Simulation summary

Calculations on triclinic C18H16Cl2N4O2Te2 (P-1) with rVV10 yield an average electron effective mass of 1.66 m_0.
Calculations on trigonal CrCsTeO6 (P312) (at p = 5 GPa) with GGA-PBEsol yield an average electron effective mass of 0.79 m_0.
Calculations on hexagonal molybdenum gallium carbide Mo3GaC2 (P63/mmc) with AM05 yield a density of states within about 0.4 eV of the Fermi energy of 0.673 states/eV per atom.
With r²SCAN, we obtain for rhombohedral lead indium oxide Pb3In4O9 (R32) an average electron effective mass of 0.59 m_0.
Calculations on monoclinic Ni2CoWMoSi4 (C2) (C2 site ordering, fraction of unlike pairs = 100%) with r2SCAN+rVV10 yield an atomic volume of 13.8 Å3/atom.
With PET-OMat-S (machine-learned potential), we obtain for Pd2CuIn2 (I4/mmm) a formation enthalpy of -0.27 eV atom⁻¹.
Calculations on orthorhombic magnesium zinc mercury telluride Mg2ZnHgTe4 (Amm2) with HSE06 yield a theoretical density of 5.212 g/cc, an avg. NN distance rNN of 2.735 Å, a lattice parameter a of 9.082 Å, a b-axis lattice constant of 9.024 Å and a unit-cell edge length c of 12.83 Å.
Calculations on tetragonal titanium niobium selenide TiNbSe (P4/nmm) with HSE06+D3(BJ) yield a computed bandgap energy of 0.00 eV.
With GGA-PBEsol, we obtain for tetragonal ZrHf2SiS8 (P-42m) a formation enthalpy of -1.23 eV atom⁻¹.
Calculations on tetragonal niobium boride Nb3B2 (P4/mbm) (+3% strain applied along the [110] axis) with r²SCAN yield a density of states within about 0.2 eV of the Fermi energy of 0.254 states/eV per atom, a strain energy Es of 13.43 meV per atom and an applied uniaxial stress (σ > 0 for tension) of 11.22 GPa.
Calculations on hexagonal uranium rhenium boride UReB3 (P63/mmc) (+2.4% strain applied along the [11-20] axis) with WC yield a density of states within about 0.2 eV of the Fermi energy of 0.749 states/eV per atom.
Calculations on orthorhombic intermetallic VFeIrNi (Pmmm) with MACE-MPA-0 (machine-learned potential) yield an atomic volume of 12.4 Å3/atom.